DFT results

Within rev-vdW-DF2, NO-covered Ru(101̄1) (0.93 nm² cell) is found to have a surface work function at 11.9 adsorbates/nm² of 6.55 eV, a mean net charge per adsorbate from Bader analysis, coverage 11.9 per nm² of -0.41 e, a surface work function at 13.0 adsorbates/nm² of 6.50 eV, a mean net charge per adsorbate from Bader analysis, coverage 13.0 per nm² of -0.40 e, a surface work function at 15.1 adsorbates/nm² of 6.42 eV and a mean net charge per adsorbate from Bader analysis, coverage 15.1 per nm² of -0.40 e.
Within DD-PBE0, interstitial fluorine in amorphous InGaZnO₄ quenched at 3 K/ps (at a site where it rests at charge -1 as a fluoride ion, with F bonded to Zn at 1.89 Å, Ga at 2.09 Å, Fermi level at the conduction band minimum, against ½F2) (remark: a learned potential made the glass; not checked against measurements; one site in one model; includes a lasting rearrangement of the glass) is found to have an E^f (q = -1) of -3.15 eV.